Compound & Symmetry & Method & States at the Fermi level [per eV per atom] \\
\hline
Ba2PtSb3 & Fmmm & r2SCAN+rVV10 & 0.45 \\
ScAu$_3$Al$_2$ & P6$_3$/mmc, hexagonal & DFT (r2SCAN) & 0.27 \\